DFT results

| crystal | case | functional | remark | E<sub>th</sub> (thermochemical, 0 K) [eV] |
|---|---|---|---|---|
| gas-phase DEA channel Te(SiH<sub>3</sub>)Cl + e⁻ → TeCl + SiH<sub>3</sub>⁻ | - | r2SCAN-D4//ωB97X-D3(BJ) | not checked against measurements | 1.11 |
| electron-induced dipolar dissociation of gaseous GeCl<sub>2</sub>I into I⁻ and GeCl<sub>2</sub>⁺ | - | B2GP-PLYP-D3(BJ)//ωB97X-D3(BJ) | not checked against measurements | 8.00 |
| gas-phase dissociative ionization e⁻ + AcOMe → CH3CO⁺ + OCH3 + 2 e⁻ | parent molecule: methyl acetate | r2SCAN-D4//ωB97X-D3(BJ) | - | 11.08 |
| the gas-phase dissociative electron attachment e⁻ + B(OiPr)3 → B(OiPr)2 + OiPr⁻ | - | r2SCAN-D4//ωB97X-D3(BJ) | not checked against measurements | 3.82 |
| electron-induced heterolytic cleavage of gas-phase AlH into the Al cation and the H anion | - | B2GP-PLYP-D3(BJ)//ωB97X-D3(BJ) | not checked against measurements | 8.33 |
| Cl⁺ fragment ion production via e⁻ + S<sub>2</sub>Cl<sub>2</sub> → SSCl + Cl⁺ + 2e⁻ in the gas phase | parent molecule: disulfur dichloride | ωB97M-V//ωB97X-D3(BJ) | not checked against measurements | 15.20 |
| electron-induced dipolar dissociation of gaseous TeOCl<sub>2</sub> into Cl⁻ and TeOCl⁺ | - | B2GP-PLYP-D3(BJ)//ωB97X-D3(BJ) | not checked against measurements | 8.09 |
| dissociative attachment process e + C<sub>2</sub>H → H⁻ + C2 in the gas phase | parent molecule: ethynyl radical | ωB97M-V//ωB97X-D3(BJ) | not checked against measurements | 4.18 |
| dissociative electron attachment to gas-phase LaH<sub>2</sub>(NH<sub>2</sub>) yielding LaH(NH<sub>2</sub>)⁻ + H | - | B2GP-PLYP-D3(BJ)//ωB97X-D3(BJ) | not checked against measurements | 2.11 |
| electron-induced dipolar dissociation of gaseous AlClBr into Br⁻ and AlCl⁺ | - | ωB97M-V//ωB97X-D3(BJ) | not checked against measurements | 8.16 |
| gas-phase dissociative ionization e⁻ + BMeF → BMe⁺ + F + 2 e⁻ | - | ωB97M-V//ωB97X-D3(BJ) | not checked against measurements | 14.67 |
| the gas-phase dissociative electron attachment e⁻ + RhCl(PF3) → Rh(PF3)⁻ + Cl | - | CCSD(T)//ωB97X-D3(BJ) | not checked against measurements; a ground state's spin is unsure | 1.58 |
| the gas-phase dissociative ionization e⁻ + CFCl2 → CCl2 + F⁺ + 2 e⁻ | - | r2SCAN-D4//ωB97X-D3(BJ) | not checked against measurements | 21.92 |
| gas-phase electron–OsO<sub>2</sub>Cl collision process yielding the OsO<sub>2</sub>⁺ fragment ion, a neutral Cl atom and 2 free electrons | - | CCSD(T)//ωB97X-D3(BJ) | not checked against measurements; some of this molecule's thresholds have a large triples correction | 13.90 |
| gas-phase dissociative ionization e⁻ + Si(tBu)Cl2 → SiCl2 + tBu⁺ + 2 e⁻ | - | r2SCAN-D4//ωB97X-D3(BJ) | not checked against measurements | 8.48 |
| gas-phase dissociative ionization e⁻ + RuCpEt(CO) → RuEt(CO) + Cp⁺ + 2 e⁻ | - | B2GP-PLYP-D3(BJ)//ωB97X-D3(BJ) | not checked against measurements | 12.60 |
| gas-phase dissociative electron attachment e⁻ + Nb(NtBu)H → NbH⁻ + NtBu | - | ωB97M-V//ωB97X-D3(BJ) | not checked against measurements; a ground state's spin is unsure | 4.55 |
| gas-phase ion-pair formation e⁻ + SiEt3Cl → SiEt2Cl⁻ + C2H5⁺ + e⁻ | - | r2SCAN-D4//ωB97X-D3(BJ) | not checked against measurements | 10.30 |
| the gas-phase ion-pair formation e⁻ + GaBr3(thf) → GaBr3⁻ + THF⁺ + e⁻ | thf: tetrahydrofuran | ωB97M-V//ωB97X-D3(BJ) | not checked against measurements | 8.35 |
| the gas-phase ion-pair formation e⁻ + EtNH2 → NHEt⁺ (rearranged) + H⁻ + e⁻ | parent molecule: ethylamine | CCSD(T)//ωB97X-D3(BJ) | not checked against measurements | 8.84 |
| the gas-phase dissociative electron attachment e⁻ + Zr(CF3)(OMe)3 → Zr(CF3)(OMe)2⁻ (rearranged) + OCH3 | - | PBE0-D3(BJ)//ωB97X-D3(BJ) | not checked against measurements | 1.82 |
| the gas-phase dissociative ionization e⁻ + NbCl4(NHMe) → NbCl4⁺ + NHMe + 2 e⁻ | - | B2GP-PLYP-D3(BJ)//ωB97X-D3(BJ) | not checked against measurements | 10.43 |
| gas-phase dissociative ionization e⁻ + Hf(OtBu)4 → Hf(OtBu)3 + OtBu⁺ (rearranged) + 2 e⁻ | - | B2GP-PLYP-D3(BJ)//ωB97X-D3(BJ) | not checked against measurements | 11.19 |
| gas-phase dissociative ionization e⁻ + Fe(dmbd)(CO)2 → Fe(dmbd)(CO)⁺ + CO + 2 e⁻ | dmbd: 2,3-dimethylbutadiene | ωB97M-V//ωB97X-D3(BJ) | not checked against measurements; a ground state's spin is unsure | 7.23 |